Simulation summary

Compound, Space group, Case, Theory, Remark, Result
Ti, P63/mmc, interstitial Cr, RPBE on r²SCAN geometries, not checked against measurements, "dissolution energy of Cr, referenced to bulk Cr 2.06 eV"
H loss from adsorbed AlH(CH3)2 to give Al(CH3)2* and H* on the Al/Ir termination of IrAl(110) in the presence of preadsorbed Ir (15.6 atoms nm⁻²), -, 1.02 nm² cell, harmonic transition-state theory on rev-vdW-DF2, this method missed its lab check on clean surfaces' barriers, log10 of the reaction probability per incident gas molecule at 300 °C 0.0
a-InZnO (In:Zn = 5:1), -, "In atom (bonded to 5 O; to 6 O without the defect; 3.75 Å from the defect) at interstitial H (charge -1; as a hydroxyl; nearest metals In at 2.7 Å, In at 2.7 Å, In at 2.9 Å, In at 3.3 Å and In at 3.3 Å)", HSE06 on r²SCAN geometries, "such values missed their lab check, which had only other elements; a learned potential made the glass; metals trap two of the electrons, and in HSE06 such forms are almost never as stable as charge +1; includes a lasting rearrangement of the glass; the sign means little, as η is near 1", QCC C_Q for In-115 -305 MHz
4H-SiC, -, "Al_{C}, on the quasi-cubic site of C, net spin 1 μB at charge +4 and 2 μB at charge +3", hybrid DFT (HSE06), it has rearranged away from the named sites; the spin is unsure, ΔQ in the one-dimensional configuration coordinate diagram (+4/+3) 6.90 amu^½ Å; ΔR_max between charge states +4 and +3 1.25 Å
reaction cyclo[CCH2CHCHCHCH2CH2CH]* → cyclo[CCHCH2CH2CHCHCHCH]* + H* on Al/Cu-terminated θ-CuAl2(101), -, -, rev-vdW-DF2, not checked against measurements, reaction energy with each species adsorbed separately 0.24 eV
GaAlSb2, "P-4m2, no. 115", "Ru_{Ga}, an ordered alloy", DD-RSH-CAM, -, most positive thermodynamically stable charge state 1 e
the reaction HCHO* → HCO* + H* on Ru(0001) precovered with 1.9 chd per nm², -, "1.59 nm² cell, chd: 1,3-cyclohexadiene", optB88-vdW//rev-vdW-DF2, not checked against measurements; an adsorbed state may be short-lived, reaction energy with each species adsorbed separately -0.23 eV
Si at the Σ3 (110) twist grain boundary in bcc W, -, "substituting for W, 2.35 solute atoms per nm²", DFT (r2SCAN), -, d_min(Si-W) 2.64 Å; Bader charge q_B of the Si impurity -0.45 e; normal expansion relative to the clean grain boundary -0.06 Å
a-GaZnO (Ga:Zn = 1:2), -, "Ga atom (bonded to 4 O; 3.35 Å from the defect) at an O vacancy (charge +2; the missing O was bonded to 2 Ga and 1 Zn; nearest metals Zn at 2.8 Å, Ga at 2.9 Å, Ga at 3.0 Å, Zn at 3.0 Å and Ga at 3.3 Å)", HSE06 on r²SCAN geometries, such values missed their lab check; a learned potential made the glass; includes a lasting rearrangement of the glass, ⁷¹Ga quadrupolar coupling constant C_Q 15.2 MHz
amorphous In-Ga oxide (In:Ga = 2:1), -, "O atom (bonded to 4 In; 3.77 Å from the defect) (the higher in coupling of 2 such) at an O vacancy with one H 4.3 Å away (charge -1; as H on metal; the missing O was bonded to 2 In and 1 Ga; the metals nearest to the vacant site are In at 1.8 Å, In at 2.0 Å, In at 2.2 Å, In at 2.3 Å and In at 3.8 Å)", HSE06 on r²SCAN geometries, "such values missed their lab check; a learned potential made the glass; it may ionize in a larger cell; metals trap two of the electrons, and in HSE06 such forms are almost never as stable as charge +1", ¹⁷O quadrupole coupling constant (C_Q) 1.50 MHz
a-InZnO (In:Zn = 2:1), -, "In atom (bonded to 6 O at 2.07 to 2.35 Å), defect-free, quenched sample 6", r²SCAN with semicore states, "such values missed their lab check, which had only other elements; a learned potential made the glass", QCC C_Q for In-115 -187 MHz
"OH- and H-passivated Ge(100)-2×1 (one of each per dimer, OH lining one side of the row and H the other)", -, "Si atom (in HISi; bonded to H and I, and to 2 O of the surface) of reacted SiH2I2 (split into H3IO2Si (with H2O2 from the slab, with no bond to the surface), H (on Ge) and I (on Ge)), coverage 0.78 per nm²", r²SCAN on r²SCAN+rVV10 geometries, other products may be lower, "Si Bader charge (ground state) 2.83 e; net Bader charge of the core-ionized silicon atom, core-hole charge included 2.32 e; extra electrons in the adsorbate's Bader volumes with the core hole relative to the ground state (overestimate of charge transfer) 0.43"
"rearranged form of bare monoclinic HfO2(001), then modified (O replaced by 2 Br: 0.9 per nm²)", -, "recoil ejection of Hf from the surface, kick along the outward normal to the Hf atom, which has 5 Hf-O and 1 Hf-Br bonds to the surface and lies 1.92 Å below the highest atom, 1.06 nm² cell at 0 K", r²SCAN molecular dynamics, "not checked against measurements; may be off, as the trajectory didn't conserve energy well; it probably has to squeeze past another atom; a weaker kick sends it skimming sideways, and might free it in the end; from the kinematics of one elastic head-on hit from behind, so not a sputtering threshold", lowest helium-ion bombardment energy capable of producing the threshold recoil 170 eV; lowest neon-ion bombardment energy capable of producing the threshold recoil 39.9 eV; lowest argon-ion bombardment energy capable of producing the threshold recoil 24.4 eV; lowest krypton-ion bombardment energy capable of producing the threshold recoil 16.8 eV; lowest xenon-ion bombardment energy capable of producing the threshold recoil 14.9 eV; threshold electron energy for knock-on ejection 702 keV
rutile TiO2, -, "Co_{Ti}, charge -1, spin 2, about D2h symmetry, nucleus: O with 2 Ti at 1.93 to 1.94 Å and 1 Co at 1.97 Å, 1.97 Å from the atom with the most spin, mean of 2 alike", PBEsol on HSE06 geometries, the ground state is unsure, ¹⁷O hyperfine coupling (A_xx + A_yy + A_zz)/3 -14.4 MHz; anisotropic ¹⁷O hyperfine coupling constant b (A∥ = a + 2b) -1.66 MHz; ¹⁷O C_Q -2.32 MHz; integrated spin magnetization in the atom's Voronoi volume 0.139 electrons
amorphous Ga2O3, -, "Ga atom (neighbours O at 1.86, 1.96, 1.98 and 2.14 Å; H at 1.62 Å; nearest metal Ga at 3.07 Å; 1.62 Å from the defect) at interstitial H (charge -1; as H on metal; nearest metals Ga at 1.6 Å, Ga at 1.9 Å, Ga at 2.9 Å, Ga at 3.0 Å and Ga at 3.4 Å)", DFT (r2SCAN), such values missed their lab check; a learned potential made the glass; usually not the lowest form at this charge; includes a lasting rearrangement of the glass, ⁷¹Ga quadrupolar coupling constant C_Q -31.3 MHz; electric-field-gradient (EFG) asymmetry η 0.79
dissociation of adsorbed HCOOH into adsorbed HCO and OH on Ir(111) with 1.9 cyclopentadienyl (Cp) per nm² already adsorbed, -, 1.61 nm² cell, rev-vdW-DF2, the layer has a lower arrangement that the search missed, C-O bond length in the transition state (breaking bond) 1.91 Å; magnitude of the TS imaginary frequency with the slab atoms held fixed 236 cm-1; net atomic Bader charges summed over the adsorbate in the transition state -0.67 e; ZPE correction to the forward barrier -0.02 eV
F- and NH-containing amorphous Si3N4 after atomic rearrangement, -, "one impact of a neutral 35 eV Ar atom, incident along the normal, aimed at a point 0.1 Å from the middle of the widest gap between the top atoms, on a line that passes 0.24 Å from H 1.7 Å below the top and 0.37 Å from N 2.5 Å below the top, slab at 0 K, at the moment of the greatest force on the projectile", r²SCAN molecular dynamics, "one trajectory, not a mean; a learned potential made the glass", instantaneous force on the projectile 25.2 eV/Å; nearest-neighbour projectile–N separation d_NN 1.69 Å; projectile kinetic energy E_k 15.73 eV
gas-phase Ni(dmap)2 + CH3 ⟶ Ni(CH3N(CH3)CHCH(CH3)O)(dmap) + CH4, -, dmap: 1-dimethylamino-2-propoxide, transition-state theory with Eckart tunneling on PW6B95-D3(BJ)//ωB97X-D3(BJ), not checked against measurements, log10(k_∞/cm³ molecule⁻¹ s⁻¹) at 100 °C -17.1; log10(k_∞/cm³ molecule⁻¹ s⁻¹) at 200 °C -16.4; log10(k_∞/cm³ molecule⁻¹ s⁻¹) at 300 °C -15.8; log10(k_∞/cm³ molecule⁻¹ s⁻¹) at 400 °C -15.3
Si at the coincidence interface of Ir(111) with bcc Ta(110), -, "substituting on the most open Ir site, one solute atom per 0.77 nm², matched at 6:5 surface cells, rotated by 19.5°, Ta strained by 0.8% and -1.3%", DFT (r2SCAN), "not checked against measurements; an idealized interface, with no sites tried inside the Ta", E_seg vs. substitutional solute in bulk Ir (E_seg < 0: segregation favored) 0.06 eV
arsenic at the Σ5 (210)[001] symmetric tilt grain boundary in bcc molybdenum, -, one solute atom per 0.89 nm², RPBE, only its sign in r2SCAN was checked against measurements, "Rice-Wang change in work of separation per solute atom, solute at its most stable site on either fracture surface (negative if embrittling) -1.77 eV"
monoclinic (P21/c) ZrO2 with Si on 3.12% of the cation sites and Ce on 3.12% of the cation sites, -, "stress-free, one quasi-random Zr30SiCeO64 cell", DFT (r2SCAN), -, direction-averaged clamped-strain static permittivity 19.9; smallest principal component of the clamped static dielectric tensor 17.0; intermediate principal value of the clamped static dielectric tensor 20.4; highest principal component of the static clamped-strain permittivity 22.5
conversion of adsorbed HCHO to adsorbed HCO plus adsorbed hydrogen on Rh(111) covered beforehand by 1.3 hfac per nm², -, "1.57 nm² cell, hfac: hexafluoroacetylacetonate", r²SCAN+rVV10//rev-vdW-DF2, the same calculation in rev-vdW-DF2 missed its lab check on clean surfaces' barriers; the slab's lower magnetic state isn't used, activation energy (E_a) relative to the adsorbed reactant state 0.12 eV; reverse E_a relative to isolated adsorbed products 0.63 eV
an extra Mg atom in borosilicate glass with four B to 15 Si, -, "charge 0, mean over cells' lowest sites", DFT (r2SCAN), this method missed its lab check; the glass is a bond-switching model, first-neighbour distance of the Mg atom 1.91 Å
the product complex of the gas-phase ligand exchange SnCl2 + BBr3 → SnBrCl + BBr2Cl, -, singlet, ωB97M-V//ωB97X-D3(BJ), not checked against measurements, H − H(separated reactants) at 298 K -47.4 kJ/mol
all-amorphous HfO2-on-In3GaZn2O8 stack, -, Zn atom (bonded to 2 O at 1.96 to 2.06 Å and 1 Hf at 3.06 Å; 1.5 Å from the defect's centre; 1.0 Å into the amorphous In3GaZn2O8 from the interface) at an O vacancy (charge 0; 0.1 Å into the amorphous HfO2 from the interface) in a stack, PBEsol ΔSCF on HSE06 geometries, atoms' shifts narrowly missed their lab check; one small model of the interface, "ΔBE(Zn 2p) vs. the interior mean of defect-free amorphous In3GaZn2O8 -0.45 eV; ΔE_init(Zn 2p) relative to the mean binding energy inside defect-free a-In3GaZn2O8 0.33 eV; Zn 2p CLS, screening part (ref. mean line inside defect-free a-In3GaZn2O8) -0.78 eV"
MgO, -, "Sc_{Mg}-B_{Mg} associate, charge 0, atom: Sc with 6 O at 2.02 to 2.48 Å, part of the defect", r²SCAN ΔSCF, "such values missed their lab check, which had only other elements", Sc 2p binding energy minus that of scandium substituting for magnesium in charge state +1 -1.98 eV; initial-state contribution to the Sc 2p core-level shift relative to substitutional Sc on the Mg site in charge state +1 -1.24 eV; final-state screening term in ΔE_B(Sc 2p) relative to Sc_Mg(q = +1) -0.74 eV
a-GaZnO (Ga:Zn = 1:5), -, "O atom (bonded to 1 Ga and 3 Zn at 1.90 to 2.13 Å), defect-free, quenched sample 7", r²SCAN with semicore states, such values missed their lab check; a learned potential made the glass, ¹⁷O quadrupole coupling constant (C_Q) -3.81 MHz
interstitial O near the Al2O3/Si(001) interface, -, "0.5 Å into the amorphous Al2O3 from interface 2, the lower (001) face of Si against Al2O3, bonded to 2 Si at charge 0, bonded to 3 Al at charge -2", HISS, one site in one model; shallow levels aren't counted; includes a wider rearrangement of the stack; the defect moves or rebonds away from this site; its depth differs with its charge, equilibrium charge state at E_F = E_VBM of Si 0.00 e; equilibrium charge state at E_F = E_C in Si -2 e
"breaking of the Ge-Si bond in a cluster model of SiGe, GeH2(SiH3)-SiH3, on reaction with F⁻ in the aqueous phase", -, "2 further explicit waters, etchant at 1 mol/L, direct path with no adduct", DLPNO-CCSD(T)/CBS//B3LYP-D4 plus ωB97M-V/SMD solvation, this method missed its lab check; the change with temperature is unreliable; ωB97M-V's barriers for Ge and SiGe are far above those from measured etch rates, common logarithm of the transition-state theory (TST) rate per bond per second in 1 molar etchant at 80 °C -13.9
Si, -, "C_{i}-Bi_{Si} associate, net spin 1 μB at charge 0 and 0 μB at charge -1", hybrid DFT (HSE06), such values missed their lab check, "lattice relaxation energy in charge state 0, starting from the relaxed structure of charge state -1 0.10 eV; Huang–Rhys factor in charge state 0, starting from the geometry of charge state -1 3.7; effective phonon frequency ħΩ for charge state 0 in the 0/-1 configuration coordinate diagram 27 meV; lattice relaxation energy in charge state -1, starting from the relaxed structure of charge state 0 0.10 eV; Huang–Rhys factor in charge state -1, starting from the geometry of charge state 0 3.6; effective phonon frequency ħΩ for charge state -1 in the 0/-1 configuration coordinate diagram 27 meV"
WSi2, "I4/mmm, no. 139", "vacancy-assisted iridium migration, starting from Ir on Si's site and a vacancy of Si, whose lowest pair has Ir moved to W's site", optB86b-vdW on r²SCAN geometries, not checked against measurements; an upper bound; sensitive to the numerical settings; activation energies built on it missed their lab check, E_m in the (001) plane 1.00 eV; upper bound on the migration barrier for three-dimensional diffusion 3.14 eV; energy of the highest solute–vacancy exchange transition state above the lowest-energy solute–vacancy pair 0.56 eV
ZnO, -, "Mg_{Zn}-Cu_{Zn} associate, charge 0, spin 1/2, about C1 symmetry, nucleus: O with 3 Zn at 1.96 to 1.97 Å and 1 Cu at 1.99 Å, 1.99 Å from the atom with the most spin", hybrid DFT (HSE06), -, ¹⁷O hyperfine coupling (A_xx + A_yy + A_zz)/3 -6.58 MHz; anisotropic ¹⁷O hyperfine coupling constant b (A∥ = a + 2b) -5.53 MHz; ¹⁷O C_Q -0.77 MHz; EFG asymmetry (V_xx − V_yy)/V_zz 0.67; integrated spin magnetization in the atom's Voronoi volume 0.027 electrons; N_s↑ − N_s↓ in the atom's PAW sphere 0.001 electrons